Computed values

Hf2ZrTiO8 (P-42m, #111), +0.5% equibiaxial strain in (001) by DFT (r2SCAN) → volume 10.8 Å³ per atom
Nb4WSe10 (R3m, #160) by rVV10 → volume 22.4 Å³ per atom
Hf2W7 (P-3m1, #164), -1% equibiaxial strain in (0001) by PET-OMAD-S (machine-learned potential) → volume 16.3 Å³ per atom
indium(III) arsenide (P63mc, #186), using the InSb cell parameters by DFT (r2SCAN) → mean distance to the nearest neighbour 2.833 Å, mean distance from the As site to its 4 nearest neighbours 2.839 Å
Ba2Ca2Sb2Se (I4/mmm, #139) by WC → volume 36.0 Å³ per atom
Au2ScInS4 (P2221, #17) by DFT (r2SCAN) → energy of formation -0.79 eV per atom
Ca2CoZn2 (Immm) by PET-OMat-S (machine-learned potential) (remark: without LO-TO splitting) → top optical phonon 239 cm⁻¹
calcium tetraborate (Cmcm, #63), (001) in-plane biaxial strain of +3.6%, no out-of-plane cell relaxation by DFT-PBEsol → theoretical smallest direct gap 6.426 eV